Simulation summary

product complex of the gas-phase ligand exchange Nb((CH3)3CN)(N(CH3)2)3 + Si2H6 → NbH((CH3)3CN)(N(CH3)2)2 + CH3N(CH3)SiH2SiH3, spin multiplicity 1 | ωB97X-D3(BJ) | Nb-N distance (bond that the reaction breaks) 2.33 Å | Nb-N Mayer bond order (bond that the reaction breaks) 0.32 | Si-H distance (bond that the reaction breaks) 2.23 Å | Si-H Mayer bond order (bond that the reaction breaks) 0.11 | Nb-H distance (bond that the reaction forms) 1.87 Å | Nb-H Mayer bond order (bond that the reaction forms) 0.75